1. hexagonal Cu2SnBi [P-6m2, no. 187], (11-20) surface plane, film 4.2 angstroms in thickness: PBE+D3 (remark: doubtful) DOS within ~0.2 eV of E_F 0.393 states/eV per atom
2. hexagonal niobium(IV) selenide [P63/mmc, no. 194], two-dimensional crystal, number of layers: 4: r2SCAN DOS within ~0.2 eV of E_F 0.667 states/eV per atom
3. monoclinic MgAg2 [C2/m, no. 12], (110) surface plane, film 5.9 angstroms in thickness: LDA (remark: doubtful) DOS within ~0.2 eV of E_F 0.363 states/eV per atom
4. epsilon-Au3In, (100) surface plane, film 7.1 angstroms in thickness: PBEsol DOS within ~0.2 eV of E_F 0.461 states/eV per atom